Calculated properties

α-quartz SiO₂(0001) bearing 9.7 nm⁻² geminal silanols, OH-to-F exchanged at 9.7 nm⁻², one impact of a neutral 25 eV Ar atom, incident along the normal, on a line that passes 1.19 Å from F 1.3 Å above the top and 1.39 Å from Si at the top, slab at 0 K, at the moment of the greatest force on the projectile | r2SCAN+rVV10 on r2SCAN geometries (remark: not checked against measurements; one trajectory, not a mean) | potential energy U, with U = 0 for the slab at rest and the projectile infinitely far away 4.99 eV
MoS₂ monolayer, one impact of a neutral 25 eV Ar atom, incident along the normal, aimed at a point 0.1 Å from the highest atom, which is S, on a line that passes 0.10 Å from S at the top and 1.73 Å from Mo 1.6 Å below the top, slab at 0 K, at the moment of the greatest force on the projectile | r2SCAN (remark: not checked against measurements; one trajectory, not a mean) | potential energy U, with U = 0 for the slab at rest and the projectile infinitely far away 12.48 eV
bare silicon (100) with p(2×2) dimer buckling, one impact of a neutral 25 eV Cl atom, incident along the normal, on a line that passes 1.79 Å from Si at the top and 0.84 Å from Si 1.4 Å below the top, slab at 0 K, at the moment of the greatest force on the projectile | RPBE on r2SCAN geometries (remark: not checked against measurements; one trajectory, not a mean) | potential energy U, with U = 0 for the slab at rest and the projectile infinitely far away 5.91 eV
(111) face of copper, initially clean, with 9.1 Cl per nm² added, one impact of a neutral 15 eV Ar atom, incident along the normal, aimed at a point 0.1 Å from the highest Cu atom, on a line that passes 1.83 Å from Cl 1.6 Å above the top and 1.97 Å from Cl 1.6 Å above the top, slab at 0 K, at the moment of the greatest force on the projectile | r2SCAN (remark: not checked against measurements; one trajectory, not a mean) | potential energy U, with U = 0 for the slab at rest and the projectile infinitely far away 7.18 eV
Si0.5Ge0.5(100)-(2×1), with one H on each dimer atom, one impact of a neutral 25 eV Ar atom, incident along the normal, on a line that passes 0.67 Å from H 1.4 Å above the top and 1.18 Å from Ge at the top, slab at 0 K, at the moment of the greatest force on the projectile | RPBE on r2SCAN geometries (remark: not checked against measurements; one trajectory, not a mean) | potential energy U, with U = 0 for the slab at rest and the projectile infinitely far away 9.88 eV
β-Si₃N₄(0001) (clean, reconstructed surface), one impact of a neutral 25 eV Cl atom, incident along the normal, on a line that passes 1.78 Å from N 0.8 Å below the top and 0.46 Å from Si 1.9 Å below the top, slab at 0 K, at the moment of the greatest force on the projectile | RPBE on r2SCAN geometries (remark: not checked against measurements; one trajectory, not a mean) | potential energy U, with U = 0 for the slab at rest and the projectile infinitely far away 14.37 eV
clean Mo(110) surface, one impact of a neutral 50 eV Ar atom, incident along the normal, aimed at a point 0.1 Å from the highest Mo atom, on a line that passes 0.10 Å from Mo at the top and 1.47 Å from Mo 2.1 Å below the top, slab at 0 K, at the moment of the greatest force on the projectile | r2SCAN (remark: not checked against measurements; one trajectory, not a mean) | potential energy U, with U = 0 for the slab at rest and the projectile infinitely far away 36.24 eV
clean Ru(0001) surface, one impact of a neutral 50 eV Ar atom, incident along the normal, aimed at a point 0.1 Å from the middle of the widest gap between the top atoms, on a line that passes 1.46 Å from Ru at the top and 1.58 Å from Ru at the top, slab at 0 K, at the moment of the greatest force on the projectile | PBEsol on r2SCAN geometries (remark: not checked against measurements; one trajectory, not a mean) | potential energy U, with U = 0 for the slab at rest and the projectile infinitely far away 23.89 eV
bare monoclinic HfO2(-111), one impact of a neutral 25 eV Ar atom, incident at 30° from the normal, on a line that passes 1.97 Å from O 1.0 Å below the top and 0.48 Å from Hf 1.5 Å below the top, slab at 0 K, at the moment of the greatest force on the projectile | RPBE on r2SCAN geometries (remark: not checked against measurements; one trajectory, not a mean) | potential energy U, with U = 0 for the slab at rest and the projectile infinitely far away 18.28 eV
free-standing single-layer hexagonal BN, one impact of a neutral 25 eV Xe atom, incident along the normal, aimed at a point 0.1 Å from the highest B atom, on a line that passes 0.10 Å from B at the top and 1.38 Å from N at the top, slab at 0 K, at the moment of the greatest force on the projectile | RPBE on r2SCAN geometries (remark: not checked against measurements; one trajectory, not a mean) | potential energy U, with U = 0 for the slab at rest and the projectile infinitely far away 8.74 eV
initially bare W(110), after adding 7.1 Cl per nm², one impact of a neutral 25 eV Ar atom, incident along the normal, on a line that passes 1.48 Å from Cl 1.9 Å above the top and 0.57 Å from W at the top, slab at 0 K, at the moment of the greatest force on the projectile | r2SCAN+rVV10 on r2SCAN geometries (remark: not checked against measurements; one trajectory, not a mean) | potential energy U, with U = 0 for the slab at rest and the projectile infinitely far away 11.93 eV
bare MgO(100), one impact of a neutral 50 eV Ar atom, incident along the normal, aimed at a point 0.1 Å from the highest Mg atom, on a line that passes 0.10 Å from Mg at the top and 0.09 Å from O 2.1 Å below the top, slab at 0 K, at the moment of the greatest force on the projectile | PBEsol on r2SCAN geometries (remark: not checked against measurements; one trajectory, not a mean) | potential energy U, with U = 0 for the slab at rest and the projectile infinitely far away 20.87 eV